Calculated properties

S2Te4Zr3 (space group P3m1, trigonal)
functional: r2SCAN+D3(BJ)
a: 3.873 angstrom
lattice parameter c: 19.47 angstrom

AuTa2 (space group Fmmm, orthorhombic)
functional: r2SCAN
a: 3.658 angstrom
b-axis length: 4.290 angstrom
lattice parameter c: 13.42 angstrom
ρ_calc: 17.62 g/cm³
average nearest-neighbor distance: 2.819 angstrom
min. internuclear distance: 2.819 angstrom

Ag3AlLa (space group I4mm, tetragonal), In at the Al position, on 1 of 5 sublattice sites
functional: r2SCAN
a: 4.449 angstrom
lattice parameter c: 11.29 angstrom
mean distance between the dopant and its 5 nearest neighbours: 2.752 angstrom
atomic volume change ΔΩ/Ω_0: 1.689 %

thortveitite (Sc2Si2O7) (space group C2/m), Mn substituting for Sc, 1 in 6
functional: HSE06
a: 6.513 angstrom
b-axis length: 8.455 angstrom
lattice parameter c: 4.691 angstrom
mean distance between the dopant and its 6 nearest neighbours: 2.064 angstrom
atomic volume change ΔΩ/Ω_0: -1.140 %

ordered HfS0.5Te1.5 (space group Pm, monoclinic), P at the Te position (site 2 of 3), on 1 of 12 sublattice sites
functional: r2SCAN+D3(BJ)
a: 6.666 angstrom
b-axis length: 3.837 angstrom
lattice parameter c: 6.669 angstrom
mean distance between the dopant and its 3 nearest neighbours: 2.527 angstrom
atomic volume change ΔΩ/Ω_0: -2.515 %

Au4Mn2Pd3 (space group C2/m, monoclinic)
functional: r2SCAN
remark: not the ground state
a: 9.003 angstrom
b-axis length: 4.014 angstrom
lattice parameter c: 8.451 angstrom
ρ_calc: 13.98 g/cm³
average nearest-neighbor distance: 2.792 angstrom
angle between the a and c axes of the conventional cell: 108.8 deg

PPd12S15Y4 (space group R32, rhombohedral)
functional: r2SCAN
a: 9.440 angstrom
lattice parameter c: 23.07 angstrom

Ca2PdH4 (space group I4/mmm)
functional: r2SCAN
a: 3.547 angstrom
lattice parameter c: 13.83 angstrom
ρ_calc: 3.639 g/cm³
average nearest-neighbor distance: 1.990 angstrom
min. internuclear distance: 1.655 angstrom

Ir2La3 (space group R-3, rhombohedral), Gd at the La position (14-fold site), on 1 of 18 sublattice sites
functional: PBEsol
a: 8.800 angstrom
lattice parameter c: 17.08 angstrom
mean distance between the dopant and its 14 nearest neighbours: 3.262 angstrom
atomic volume change ΔΩ/Ω_0: -0.269 %

NaCl-type gallium telluride
functional: PBEsol
a: 5.799 angstrom

Bi2RuZr6 (space group P31m, trigonal), Na at the Zr position (14-fold site), on 1 of 18 sublattice sites
functional: r2SCAN
a: 7.931 angstrom
lattice parameter c: 3.752 angstrom
mean distance between the dopant and its 2 nearest neighbours: 2.944 angstrom
atomic volume change ΔΩ/Ω_0: 0.624 %

ordered ZnSe0.5Te0.5 (space group Pmm2, orthorhombic)
functional: r2SCAN
a: 4.170 angstrom
b-axis length: 12.54 angstrom
lattice parameter c: 5.863 angstrom

ordered ZnS0.75Se0.25 (space group P6_3mc, hexagonal), Bi at the Se position, on 1 of 6 sublattice sites
functional: r2SCAN
a: 3.863 angstrom
lattice parameter c: 25.51 angstrom
mean distance between the dopant and its 4 nearest neighbours: 2.608 angstrom
atomic volume change ΔΩ/Ω_0: 1.377 %

ordered Sr0.5Ca0.5Ni2Sn (space group P-6m2, hexagonal), Zn at the Sn position, 12.5% Zn doping
functional: r2SCAN
a: 4.312 angstrom
lattice parameter c: 10.13 angstrom
mean distance between the dopant and its 6 nearest neighbours: 2.435 angstrom
atomic volume change ΔΩ/Ω_0: -1.101 %

AuCu5Pt2 (space group I4/mmm, tetragonal), Zn at the Cu position (next to 8 Cu and 4 Pt), on 1 of 20 sublattice sites
functional: r2SCAN
a: 5.452 angstrom
lattice parameter c: 7.187 angstrom
mean distance between the dopant and its 12 nearest neighbours: 2.680 angstrom
atomic volume change ΔΩ/Ω_0: 0.397 %

Mn3Ru2CoAs3 (space group Amm2)
functional: r2SCAN
a: 3.650 angstrom
b-axis length: 11.15 angstrom
lattice parameter c: 6.273 angstrom
ρ_calc: 8.461 g/cm³
average nearest-neighbor distance: 2.445 angstrom
min. internuclear distance: 2.323 angstrom